Calculated properties

Formula	Symmetry	Case	Method	Remark	Result
rutile titania	-	substitutional Pt on the Ti site, charge -1, spin 1/2, about D2h symmetry, nucleus: Ti with 6 O at 1.91 to 2.01 Å, 2.95 Å from the atom with the most spin, mean of 2 alike	PBEsol on HSE06 geometries	-	net spin on the atom (in its Voronoi cell) 0.028 electrons
bixbyite In2O3	Ia-3	Ag on In's site, charge -1, spin 1/2, on the In site with 6 O at a mean 2.19 Å, about C2 symmetry, nucleus: In with 6 O at 2.14 to 2.24 Å, 3.77 Å from the atom with the most spin, mean of 2 alike	PBEsol on HSE06 geometries	-	net spin on the atom (in its Voronoi cell) 0.002 electrons
HfZrO4	Pc	F on O's site next to F on O's site, polar orthorhombic phase, Hf and Zr in alternate (001) planes, charge -1, spin 1/2, on the O site with 1 Hf and 2 Zr at a mean 2.11 Å and the O site with 1 Hf and 2 Zr at a mean 2.11 Å, about C1 symmetry, nucleus: Hf with 7 O at 2.04 to 2.26 Å, 5.79 Å from the atom with the most spin	r2SCAN on HSE06 geometries	this charge is never the stable one	net spin on the atom (in its Voronoi cell) 0.007 electrons
monoclinic hafnium dioxide	-	interstitial Cu next to substitutional Sr on the Hf site, charge 0, spin 1/2, about C1 symmetry, nucleus: Cu with 4 O at 1.90 to 1.93 Å and 2 Hf at 2.55 Å, part of the defect and with the most spin	PBEsol on HSE06 geometries	-	net spin on the atom (in its Voronoi cell) 0.503 electrons
diamond cubic elemental silicon	Fd-3m	Te–vacancy pair, charge 0, spin 1, about C3v symmetry, nucleus: Si with 4 Si at 2.35 to 2.37 Å, 2.37 Å from the atom with the most spin, mean of 6 alike	HSE06 hybrid DFT	the ground state is unsure	net spin on the atom (in its Voronoi cell) 0.046 electrons; net s spin on the atom (in its PAW sphere) 0.002 electrons; net p spin on the atom (in its PAW sphere) 0.012 electrons; net d spin on the atom (in its PAW sphere) 0.003 electrons
low quartz (silicon dioxide)	-	interstitial Na next to substitutional B on the Si site, charge +1, spin 1/2, about C1 symmetry, nucleus: Si with 4 O at 1.59 to 1.67 Å, 1.67 Å from the atom with the most spin	r2SCAN on HSE06 geometries	not fully relaxed	net spin on the atom (in its Voronoi cell) -0.010 electrons
zinc blende gallium(III) arsenide	F-43m	interstitial Co, charge +1, spin 1, about Td symmetry, nucleus: Ga with 4 As at 2.45 to 2.46 Å, 8.39 Å from the atom with the most spin, mean of 24 alike	r2SCAN on HSE06 geometries	-	net spin on the atom (in its Voronoi cell) 0.001 electrons
zircon-type hafnium orthosilicate	-	interstitial H next to substitutional La on the Hf site, charge +1, spin 1/2, about C1 symmetry, nucleus: La with 8 O at 2.24 to 2.50 Å and 1 H at 2.64 Å, part of the defect, 4.79 Å from the atom with the most spin	PBEsol on HSE06 geometries	the defect's images may have set the spin's place	net spin on the atom (in its Voronoi cell) 0.007 electrons
Si2N2O	Cmc21	Ni on Si's site, charge -2, spin 1, about C1 symmetry, nucleus: Si with 1 O at 1.64 Å and 3 N at 1.65 to 1.76 Å, 3.16 Å from the atom with the most spin	PBEsol on HSE06 geometries	-	net spin on the atom (in its Voronoi cell) 0.007 electrons
tetragonal SrTiO3	I4/mcm	Cr on Ti's site, charge -1, spin 3/2, about C1 symmetry, nucleus: Cr with 6 O at 1.97 to 1.99 Å, part of the defect and with the most spin	r2SCAN on HSE06 geometries	some of the distortion may be the host's own; its structure isn't quite that of the measured centre	net spin on the atom (in its Voronoi cell) 2.657 electrons
wurtzite ZnO	P63mc	Mo on Zn's site, charge +3, spin 1/2, about Cs symmetry, nucleus: Mo with 5 O at 1.79 to 2.16 Å, part of the defect and with the most spin	HSE06 hybrid DFT	-	net spin on the atom (in its Voronoi cell) 0.793 electrons; net s spin on the atom (in its PAW sphere) 0.003 electrons; net p spin on the atom (in its PAW sphere) -0.002 electrons; net d spin on the atom (in its PAW sphere) 0.740 electrons; net f spin on the atom (in its PAW sphere) 0.001 electrons
beta-Si3N4	P63/m	Cd on Si's site, charge -1, spin 1/2, about Cs symmetry, nucleus: Si with 4 N at 1.64 to 1.77 Å, 3.61 Å from the atom with the most spin, mean of 2 alike	HSE06 hybrid DFT	-	net spin on the atom (in its Voronoi cell) 0.001 electrons; net p spin on the atom (in its PAW sphere) -0.001 electrons; net d spin on the atom (in its PAW sphere) 0.001 electrons
A-lanthanum(III) oxide	-	O self-interstitial next to substitutional Al on the La site, charge +1, spin 1/2, about C1 symmetry, nucleus: La with 7 O at 2.34 to 2.72 Å, 4.79 Å from the atom with the most spin	HSE06 hybrid DFT	-	net spin on the atom (in its Voronoi cell) 0.004 electrons; net p spin on the atom (in its PAW sphere) 0.001 electrons; net d spin on the atom (in its PAW sphere) 0.002 electrons
germanium-I	-	Sb–vacancy pair, at the measured lattice, charge -2, spin 1/2, about Cs symmetry, nucleus: Ge with 3 Ge at 2.48 to 2.53 Å, with the most spin, mean of 2 alike	DD-PBE0 on HSE06 geometries	probably depends on the cell's size	net spin on the atom (in its Voronoi cell) 0.125 electrons
zinc blende gallium(III) phosphide	-	substitutional S on the P site next to substitutional S on the P site, charge +1, spin 1/2, about C2v symmetry, nucleus: P with 4 Ga at 2.35 to 2.36 Å, 9.75 Å from the atom with the most spin, mean of 2 alike	r2SCAN on HSE06 geometries	this charge is never the stable one	net spin on the atom (in its Voronoi cell) 0.007 electrons
cubic yttrium(III) oxide	Ia-3	Y vacancy next to substitutional Ge on the Y site, charge -1, spin 1/2, on the Y site with 6 O at a mean 2.28 Å and the Y site with 6 O at a mean 2.28 Å, about C1 symmetry, nucleus: Y with 6 O at 2.20 to 2.50 Å, 2.22 Å from the atom with the most spin	HSE06 hybrid DFT	this charge is never the stable one	net spin on the atom (in its Voronoi cell) -0.007 electrons; net s spin on the atom (in its PAW sphere) -0.002 electrons; net p spin on the atom (in its PAW sphere) -0.005 electrons; net d spin on the atom (in its PAW sphere) -0.009 electrons; net f spin on the atom (in its PAW sphere) 0.002 electrons